ZrNbCN [P3m1] by PBEsol -> volume 11.4 Å³/atom
rock salt InN, point defect P(N), 1 out of 16 by PBEsol -> density of states within about 0.4 eV of the Fermi energy 0.068 states/eV per atom
rhodochrosite (MnCO3) [R-3c], neutral F interstitial, 40-atom cell by PBE -> total spin magnetic moment of the cell 1 μ_B, highest spin moment of any atom 4.189 μ_B
FePd(112̄0) [R3̄m, rhombohedral], film thickness 4.0 Å by PBE -> density of states within about 0.2 eV of the Fermi energy 0.926 states/eV per atom, spin polarisation near the Fermi level -66.31 %, highest spin moment of any atom 2.956 μ_B